| Compound | Case | Method | Remark | Result |
|---|---|---|---|---|
| isolated slab with 8 metal-atom layers built from bulk ferroelectric Pca21 Hf₀.₅Zr₀.₅O₂ in the (111) orientation | polar axis c, Hf and Zr in alternate planes, in-plane lattice relaxed, with areas as cut, bare | r2SCAN+rVV10 | not checked against measurements | mean bond length in cation layer 1 (counted from the polarization's positive face) 2.111 Å; mean bond length in cation layer 2 (counted from the polarization's positive face) 2.127 Å; mean bond length in cation layer 3 (counted from the polarization's positive face) 2.128 Å; mean bond length in cation layer 4 (counted from the polarization's positive face) 2.127 Å; mean bond length in cation layer 5 (counted from the polarization's positive face) 2.128 Å; mean bond length in cation layer 6 (counted from the polarization's positive face) 2.127 Å |
| a free-standing (100) film of 6 cation layers cut from monoclinic (P21/c) ZrO2 | with 4 H2O taken up on each face per 28 Å² cell | r2SCAN+rVV10 | not checked against measurements; some molecules are loosely bound and turn easily; sensitive to the arrangement of H | mean bond length in cation layer 1 (counted from the face with the higher vacuum level) 2.143 Å; mean bond length in cation layer 2 (counted from the face with the higher vacuum level) 2.145 Å; mean bond length in cation layer 3 (counted from the face with the higher vacuum level) 2.143 Å; mean bond length in cation layer 4 (counted from the face with the higher vacuum level) 2.144 Å; mean bond length in cation layer 5 (counted from the face with the higher vacuum level) 2.146 Å; mean bond length in cation layer 6 (counted from the face with the higher vacuum level) 2.143 Å |